Calculated properties

Formula; Space group; Functional; Formation energy per atom [eV atom⁻¹]; experiment
ordered Cs0.5Na0.5SbSe2; P2/c; r2SCAN+rVV10; -0.8; -
LiPt3; P-6m2; DFT-r2SCAN; -0.3; -
KNb3Sb5; P6/mmm; DFT-r2SCAN; -0.3; -
LiTi2TcIn2; P4/mmm; DFT-r2SCAN; -0.4; -
LiHF2; R-3m; rev-vdW-DF2; -2.4; formation enthalpy -225.22 kcal/mol (298 K)
ordered Cs0.5K0.5IF2; C2/c; r2SCAN+rVV10; -2.0; -
CuHgAlBr6; C2; r2SCAN+D4; -0.8; -
LuUC2; R-3m; DFT-r2SCAN; -0.5; -
H20Si17O7F14; P1; r2SCAN+rVV10; -1.5; -
Pd2CuH2; I4/mmm; DFT-PBEsol; -0.2; -
RaNbO3; R-3m; DFT-r2SCAN; -3.0; -
InSb2Te; R-3m; DFT-PBE; 0.0; -